Calculated properties

compound	symmetry	case	method	remark	result
HfSn2	P6222	r2SCAN structure	HSE06 + Boltzmann transport with a constant mean free path	the same calculation in r2SCAN missed its lab check; the mean Hall coefficient's sign depends on the scattering that is assumed	ordinary weak-field Hall coefficient at 295 K (negative if electron-like) (field along a) 0.981 ×10⁻¹⁰ m³/C; ordinary weak-field Hall coefficient at 295 K (negative if electron-like) (field along c) 0.992 ×10⁻¹⁰ m³/C; ordinary weak-field Hall coefficient at 295 K (negative if electron-like) (averaged over directions) 0.985 ×10⁻¹⁰ m³/C
Si substituting for Co at the Σ3 (112)[1-10] symmetric tilt grain boundary in fluorite CoSi2	-	2.89 solute atoms/nm²	LAK + Landauer transport	the same calculation in r2SCAN missed its lab check on pure metals' clean boundaries; the solute changed the boundary's structure; may not be converged	specific resistance added to the clean boundary's 0.12 fΩ m²; specific resistance 1.92 fΩ m²; mean electron reflection probability 60.8 %; Landauer conductance per area 0.3164 ×10¹⁵ S/m²
GaH2(C2H4) + H⁺ + 2e⁻ channel in the electron ionization of gas-phase GaH3(C2H4)	-	-	r²SCAN-D4//ωB97X-D3(BJ)	not checked against measurements	thermochemical threshold energy at 0 K 16.38 eV
SiCl2I* → SiClI* + Cl* on the Si-terminated Mo3Si(110) surface	-	-	RPBE//rev-vdW-DF2	not checked against measurements	reaction energy (each species adsorbed separately) 0.10 eV
ZnTe	F-43m	90-degree Shockley partial, Burgers vector 1/6⟨112⟩, line along ⟨110⟩, glide plane (111), core structure: glide set, unreconstructed, dipole array with cores 20 Å apart	r2SCAN	not checked against measurements	shortest Zn-Te bond (at the Te core) 2.56 Å; longest Zn-Te bond (at the Te core) 2.80 Å
gas-phase reaction Al(MeCp)Cl2 → AlHCl2 + cyclo[C(CH2)CHCHCHCH]	-	-	ωB97M-V//PBE0-D3(BJ)	not checked against measurements	reaction enthalpy at 298 K 210.9 kJ/mol
amorphous indium-gallium oxide (1:1 In:Ga)	-	In atom (bonded to 6 O; 3.55 Å from the defect) at an O vacancy holding one H (charge +1; as H on metal; the missing O was bonded to 2 In and 1 Ga; nearest metals In at 1.8 Å, In at 2.0 Å, Ga at 2.8 Å, In at 3.6 Å and Ga at 3.7 Å)	HSE06 on r²SCAN geometries	such values missed their lab check, which had only other elements; a learned potential made the glass; includes a lasting rearrangement of the glass	quadrupole coupling C_Q of ¹¹⁵In -138 MHz
diamond cubic Si	Fd-3m	B on Si's site next to interstitial Cr, charge +1, spin 2, about Cs symmetry, nucleus: Si with 4 Si at 2.35 to 2.36 Å, 4.81 Å from the atom with the most spin, mean of 3 alike	HSE06	the isotropic part lacks core polarization	isotropic ²⁹Si hyperfine coupling a -5.47 MHz; axial ²⁹Si hyperfine coupling b (A∥ = a + 2b) -0.68 MHz
shorted capacitor of wurtzite Al0.67Sc0.33N (0001) on Pt(111) and under Ti-ended TiN(111)	-	8 cation planes thick, ordered alloy with zigzag chains of the rarer cation, fcc Pt and rock-salt TiN strained to fit the film, abrupt single-domain model, polarized toward the top interface, at the interface that the polarization points away from	r²SCAN+rVV10	not checked against measurements; the top electrode is strained by up to 5.6%	areal density of contacts from the film's N to the electrode's Pt 10.9 per nm²; shortest length of contacts from the film's N to the electrode's Pt 2.09 Å; mean length of contacts from the film's N to the electrode's Pt 2.12 Å; areal density of contacts from the film's Sc to the electrode's Pt 14.5 per nm²; shortest length of contacts from the film's Sc to the electrode's Pt 2.66 Å; mean length of contacts from the film's Sc to the electrode's Pt 3.32 Å
wurtzite Al0.67Sc0.33N(0001) film sandwiched between two Mo(110) electrodes under short-circuit boundary conditions	-	8 cation planes thick, ordered alloy with zigzag chains of the rarer cation, bcc Mo strained to fit the film, abrupt single-domain model, with 1 N added for each outermost cation at its top interface	TASK on r²SCAN+rVV10 geometries	not checked against measurements; an electrode reconstructed; such voltages were far off in lab checks, mostly with the wrong sign	built-in voltage (top electron barrier minus bottom, at zero displacement field) 0.98 V
NbCl5 on (2×1) Si0.5Ge0.5(100) with the dimer dangling bonds saturated by hydrogen, one H per dimer atom	-	not dissociated, surface concentration 0.82E14 cm-2	r²SCAN+rVV10	one random arrangement of the alloy	net Bader charge on the adsorbate -0.17 e; vacuum level shift on adsorption 0.43 eV
oxygen vacancy (V_O) close to the interface between amorphous Al2O3 and amorphous In3GaZn2O8	-	interface 2, depth 1.4 Å into a-In3GaZn2O8, CN(Ga) = 1, CN(In) = 2, CN(Zn) = 1	TASK	one site in one model; not converged with the cell's size; a lower structure may be missing; the same calculation in HSE06 missed its lab check	effective correlation energy U (charge +1) -0.59 eV
AlMe2Cl adsorbed on bare tetragonal W2N(001), of the β-Mo2N type	-	not dissociated, surface concentration 0.68E14 cm-2	r²SCAN+rVV10	the surface is metastable, as it has a lower form	net Bader charge on the adsorbate 0.00 e; work function change on adsorption -0.05 eV
gas-phase reaction CH3OH → CH3 + OH	-	-	r²SCAN+rVV10//PBE0-D3(BJ)	-	reaction enthalpy at 298 K 359.5 kJ/mol
gaseous ZrCpMe3⁺	-	doublet, cation of: (cyclopentadienyl)trimethylzirconium	ωB97X-D3(BJ)	-	Hirshfeld charge on the Zr atom 0.69 e; Hirshfeld charge on the cyclopentadienyl ligand 0.22 e; least positive Hirshfeld charge on one methyl ligand -0.11 e; most positive Hirshfeld charge on one methyl ligand 0.31 e; Hirshfeld spin population on the Zr atom 0.14; Hirshfeld spin population on the cyclopentadienyl ligand 0.03
surface reaction Cu(C2H5)* + H* = Cu* + C2H6* on the (111) facet of Cu	-	-	optB88-vdW//rev-vdW-DF2	this method puts whole depositions too far uphill	reaction energy (each species adsorbed separately) -0.64 eV
β-Si3N4	P63/m	vacancy-Al pair (Va(N)–Al(Si)), charge -1, spin 1/2, on the N site with 3 Si at a mean 1.73 Å, about Cs symmetry, nucleus: Si with 3 N at 1.75 to 1.76 Å, 3.02 Å from the atom with the most spin	DD-PBE0 on HSE06 geometries	-	net spin on the atom (in its Voronoi cell) 0.264 electrons
amorphous InGaZnO4	-	Ga atom (bonded to 4 O at 1.83 to 1.87 Å), pristine structure from quench run 8	r²SCAN with semicore states	such values missed their lab check; a learned potential made the glass	quadrupole coupling C_Q of ⁷¹Ga 12.7 MHz
reaction WOCl4(g) + 5/3 Si3H8(g) → WSi2(s) + 2 SiCl2(g) + SiO(g) + 20/3 H2(g)	-	-	rev-vdW-DF2	this method missed its lab check, putting depositions too far uphill	electronic reaction energy 0.62 eV; reaction free energy with each gas at 1 bar (200 °C) -3.61 eV; reaction free energy with each gas at 1 bar (300 °C) -4.40 eV; reaction free energy with each gas at 1 bar (400 °C) -5.20 eV
Ti2AlN	P63/mmc	interstitial H, another low site, H next to 3 Ti and 3 Al and 1 N, 2.03 Å from the nearest ideal Ti site	r²SCAN+rVV10 on rescaled r²SCAN geometries	not checked against measurements	relative energy (above r2SCAN's most stable site, which has H next to 1 Al and 3 Ti; without zero-point energy) 0.02 eV
initially bare TiN(111), ending in Ti, after replacing 1.1 N per nm² by 3 Cl each	-	reaction N(surface) + 3 HCl(g) → 3 Cl(surface) + NH3(g), 0.93 nm² cell	rev-vdW-DF2//r²SCAN+rVV10	not checked against measurements; its electronic state is in doubt	mean reaction energy (from zero up to this coverage) -6.16 eV
amorphous phase of In-Ga-Zn-O with 2:2:1 cation stoichiometry	-	O atom (bonded to 4 In at 2.07 to 2.47 Å), pristine structure from quench run 1	r²SCAN with semicore states	such values missed their lab check; a learned potential made the glass; the sign means little, as η is near 1	quadrupole coupling C_Q of ¹⁷O 3.51 MHz
the gas-phase reaction InMe2Cl + NH3 → InMeCl(NH2) + CH4	-	-	r²SCAN-D4//PBE0-D3(BJ)	not checked against measurements; the barrier from the reactants' complex may be much higher	activation enthalpy at 298 K (one step, from separated reactants) 67.5 kJ/mol
gas-phase ion-pair formation e⁻ + InBr3(OMe2) → InBr2(OMe2)⁺ + Br⁻ + e⁻	-	-	r²SCAN-D4//ωB97X-D3(BJ)	not checked against measurements	thermochemical threshold energy at 0 K 6.92 eV